{"formula": "SiFCH3(a) → SiCH3(a) + F(a) on Ti5Si3(0001)-Si/Ti", "xc": "rev-vdW-DF2", "remark": "not checked against measurements; the program warned about an electronic state", "ΔE_r (each adsorbed species calculated separately) [eV]": -0.92}
{"formula": "reaction CH3OH* → CH3* + OH* on Rh(211) precovered with 1.7 (MeCp) per nm²", "case": "slab cell with a surface area of 1.78 nm²", "xc": "r²SCAN+rVV10//rev-vdW-DF2", "remark": "not checked against measurements; the layer has a lower arrangement that the search missed; the slab's lower magnetic state isn't used", "ΔE_r (each adsorbed species calculated separately) [eV]": -1.14}